Calculated properties

formula, space group, case, method, volume per atom [Å3/atom]
orthorhombic Mo2CSi, Pmm2, -, WC, 13
Cu2CdSnSSe3, Cm, +1% uniaxial strain along [010], PBEsol, 23
orthorhombic ThCa2S4, Cmmm, -1.5% uniaxial strain along [001], LDA, 26
tetragonal PdCoNb4Ti6, I4/mmm, +1% biaxial strain in the (110) plane, PBEsol, 16